Calculated properties

With harmonic transition-state theory on RPBE//rev-vdW-DF2, we obtain for the reaction Ru(C6H6)(chd)* → Ru(C6H6)* + chd* on Ru(0001) precovered with 10.1 H per nm² (1.59 nm² cell, chd: 1,3-cyclohexadiene) (remark: the search may have missed a lower arrangement of the layer; only an estimate, as no saddle converged; may be too fast, as any rise to the separated fragments isn't counted; the reactant is unbound in this method, so this means little) a base-10 logarithm of the forward reaction rate constant in s⁻¹ at 200 °C of -43.4, a base-10 logarithm of the forward reaction rate constant in s⁻¹ at 300 °C of -33.3 and a base-10 logarithm of the forward reaction rate constant in s⁻¹ at 400 °C of -26.3.